Simulation summary

With r²SCAN, we obtain for MgLaRhGe2 [I-4m2, No. 119] an electronic density of states near the Fermi level (within about 0.2 eV) of 0.393 states/eV per atom.
Calculations on Mg5Zr4 [I4/mmm, No. 139] with r2SCAN+SOC yield an electronic density of states near the Fermi level (within about 0.2 eV) of 0.611 states/eV per atom.
Calculations on the (001) face of V2Au [C2/m, No. 12] (11.8 Å film) with GAM yield an electronic density of states near the Fermi level (within about 0.2 eV) of 1.132 states/eV per atom.
With HSE, we obtain for the (101) face of V8Pt [I4/mmm, No. 139] (5.7 Å film) an electronic density of states near the Fermi level (within about 0.2 eV) of 0.739 states/eV per atom.
Calculations on the (111) surface of Pt3In8Ga [Pm-3m] (7.4 Å film) with rev-vdW-DF2 yield an electronic density of states near the Fermi level (within about 0.2 eV) of 0.403 states/eV per atom.
Calculations on Ca6Mg2N [Fm-3m] with GGA-PBEsol yield an electronic density of states near the Fermi level (within about 0.2 eV) of 0.888 states/eV per atom, a Voigt–Reuss–Hill shear modulus of 13.80 GPa, a Hill-averaged Young's modulus of 35.66 GPa, a C11 of 37.06 GPa, a C12 of 24.45 GPa and a C44 of 23.13 GPa.
Calculations on the (010) surface of La3NiSi3 [Imm2] (4.3 Å film) with LDA yield an electronic density of states near the Fermi level (within about 0.2 eV) of 1.094 states/eV per atom.
With HSE, we obtain for NiCuIn4 [P4/mmm, No. 123] an electronic density of states near the Fermi level (within about 0.2 eV) of 0.287 states/eV per atom.
Calculations on the (11-20) face of MgAu2ZnAl [P3m1, No. 156] (8.9 Å film) with r²SCAN (remark: doubtful) yield an electronic density of states near the Fermi level (within about 0.2 eV) of 0.270 states/eV per atom.
With r2SCAN+D4, we obtain for the (110) face of LaCu2F6 [C2/m, No. 12] (11.1 Å film) an electronic density of states near the Fermi level (within about 0.2 eV) of 0.421 states/eV per atom, a spin polarisation near the Fermi level of -100 % and a largest local magnetic moment (spin contribution) of 0.450 Bohr magnetons.
Calculations on CoNi4Al5 [C2/m, No. 12] with GGA-PBEsol yield an electronic density of states near the Fermi level (within about 0.2 eV) of 0.486 states/eV per atom, a Voigt–Reuss–Hill shear modulus of 84.50 GPa, a Hill-averaged Young's modulus of 218.7 GPa, a ν (Hill average) of 0.294, a speed of sound (longitudinal, polycrystalline) of 6.880 km s⁻¹ and a polycrystalline transverse sound velocity of 3.718 km s⁻¹.
With r²SCAN, we obtain for the (110) face of Pd8AgGa2 [C2/m, No. 12] (7.6 Å film) an electronic density of states near the Fermi level (within about 0.2 eV) of 0.469 states/eV per atom.
Calculations on La2PdCu [Amm2, No. 38] with vdW-DF-cx yield an electronic density of states near the Fermi level (within about 0.2 eV) of 1.022 states/eV per atom and a mean carrier speed at the Fermi energy of 3.146 10⁵ m/s.
Calculations on the (001) face of La4YSe5 [I4/m, No. 87] (9.0 Å film) with r²SCAN (remark: doubtful) yield an electronic density of states near the Fermi level (within about 0.2 eV) of 0.495 states/eV per atom.
With r²SCAN, we obtain for the (10-11) face of Co2Cu2Al [R-3m, No. 166] (8.8 Å film) an electronic density of states near the Fermi level (within about 0.2 eV) of 0.581 states/eV per atom, a spin polarisation near the Fermi level of -42.21 % and a largest local magnetic moment (spin contribution) of 1.874 Bohr magnetons.
With GGA-PBEsol, we obtain for Ir3PtGa4 [P4/mmm] an electronic density of states near the Fermi level (within about 0.2 eV) of 0.243 states/eV per atom, a Voigt–Reuss–Hill shear modulus of 59.61 GPa, a Hill-averaged Young's modulus of 164.5 GPa, a C11 of 388.4 GPa, a C12 of 110.8 GPa and a C13 of 195.3 GPa.
With r²SCAN, we obtain for the (10-10) face of V2CrB6 [P6/mmm, No. 191] (8.9 Å film) an electronic density of states near the Fermi level (within about 0.2 eV) of 0.379 states/eV per atom, a spin polarisation near the Fermi level of -3.46 % and a largest local magnetic moment (spin contribution) of 1.810 Bohr magnetons.
Calculations on Nb2CN [P-6m2] with HSE yield an electronic density of states near the Fermi level (within about 0.2 eV) of 0.350 states/eV per atom.
With GGA-PBEsol, we obtain for the (110) surface of LuPo [Fm-3m] (8.7 Å film) an electronic density of states near the Fermi level (within about 0.2 eV) of 1.051 states/eV per atom.
Calculations on the (110) face of LiCu2Si [Fm-3m, No. 225] (4.0 Å film) with optB88-vdW (remark: doubtful) yield an electronic density of states near the Fermi level (within about 0.2 eV) of 0.273 states/eV per atom.
With r²SCAN, we obtain for the (101) face of CaAu4Ag2 [I4/mmm, No. 139] (12.8 Å film) an electronic density of states near the Fermi level (within about 0.2 eV) of 0.293 states/eV per atom.
With HSE, we obtain for the (110) face of RuPtNiAl3 [P4mm, No. 99] (8.6 Å film) an electronic density of states near the Fermi level (within about 0.2 eV) of 0.195 states/eV per atom.
With GGA-PBEsol, we obtain for Au2In [Cmc2_1, No. 36] an electronic density of states near the Fermi level (within about 0.2 eV) of 0.295 states/eV per atom, a Voigt–Reuss–Hill shear modulus of 23.35 GPa, a Hill-averaged Young's modulus of 65.19 GPa, a ν (Hill average) of 0.396, a speed of sound (longitudinal, polycrystalline) of 3.034 km s⁻¹ and a polycrystalline transverse sound velocity of 1.258 km s⁻¹.
Calculations on LaCu2P2 [P-3m1, No. 164] with LDA yield an electronic density of states near the Fermi level (within about 0.2 eV) of 0.539 states/eV per atom.